First-principles data

crystal & system & theory & remark & result \\
\hline
pristine TiN(100) & reaction Ru(C6H6)(chd) → Ru(chd)* + C6H6* (and then C6H6 leaves to the gas; Ru(C6H6)(chd) = (benzene)(1,3-cyclohexadiene)ruthenium), cell footprint 1.16 nm², gas pressure set to 10 Pa & transition-state theory on r2SCAN+rVV10 & not checked against measurements & Arrhenius activation energy of desorption of the gaseous product (250 °C) 0.79 eV; log10 of the prefactor of desorption of the gaseous product in s⁻¹ (250 °C) 15.6; log10 of the rate constant of desorption of the gaseous product in s⁻¹ (250 °C) 8.0 \\
sixth transition state in the aqueous cleavage of the Si-N bond of Si(NH2)3-NHSiH3 (a cluster model of silicon nitride) by water (helped by ethylenediamine) & 3 further explicit waters, etchant at 1 mol/L, associative path; at this point: Si-N breaks & ωB97M-V/SMD//B3LYP-D4 & - & Si-N Wiberg bond order (bond to the leaving group) 0.17; intrinsic atomic orbital charge on the central Si 1.73 e; intrinsic atomic orbital charge on the leaving N -0.99 e \\
β-Si$_3$N$_4$(0001) with 6.0 NH$_2$ and 6.0 NH per nm², after replacing 6.0 NH$_2$ per nm² by Cl & in-plane supercell area: 1.50 nm2 & HSE06//r2SCAN+rVV10 & - & shift of the vacuum level from the unmodified surface (against the potential deep in the slab) 2.28 eV \\
gaseous Cu(N2) & name: (dinitrogen)copper & ωB97M-V//ωB97X-D3(BJ) & - & Cu 4s share of the orbital emptied by vertical ionization 92 %; share of the orbital emptied by vertical ionization that lies outside the free atoms' occupied shells 7 %; root-mean-square radius of the orbital emptied by vertical ionization 1.7 Å \\
the gas-phase dissociative electron attachment e⁻ + WF2Cl3 → WFCl3 + F⁻ & - & B2GP-PLYP-D3(BJ)//ωB97X-D3(BJ) & not checked against measurements & thermochemical threshold energy at 0 K 1.26 eV \\
pseudomorphic Mg on TiN(111) with 1 ML O in place of the next N layer & - & PBEsol & the same calculation in r2SCAN+rVV10 missed its lab check on wetting; an idealized termination & energy per atom to add monolayer 1 from the unstrained bulk metal (negative if it wets) -0.19 eV; energy per atom to add monolayer 2 from the unstrained bulk metal -0.07 eV; energy per atom to add monolayer 3 from the unstrained bulk metal 0.04 eV; change in surface energy from the first monolayer, against the bulk metal -0.39 J/m²; binding energy per atom of the first monolayer against free atoms (positive if bound) 1.90 eV \\
O interstitial in 1:2:1 (In:Ga:Zn) amorphous In-Ga-Zn oxide & at a site where it rests at charge 0 as a peroxide ion, with O bonded to In at 2.11 Å, Zn at 2.11 Å, and O bonded to Ga at 1.85 Å, In at 2.32 Å & DD-PBE0 & a learned potential made the glass; not checked against measurements, and a related check on crystals missed; a single hole may be bound too weakly; one site in one model & effective correlation energy U -0.63 eV \\
OH-terminated 4H-SiC(0001) (one OH per surface Si) with 12.2 OH/nm² replaced by F & reaction OH(surface) + HF(g) → F(surface) + H2O(g), in-plane supercell area: 0.98 nm2 & RPBE//r2SCAN+rVV10 & r2SCAN+rVV10 missed its lab check on metals; a rebuilt layer, which a real surface needn't reach; on the hexagonally stacked one of this polytype's two terraces; the starting surface has a lower form & mean reaction energy (from zero up to this coverage) -0.35 eV; mean reaction energy (from 9.2 per nm² up to this coverage) -0.31 eV \\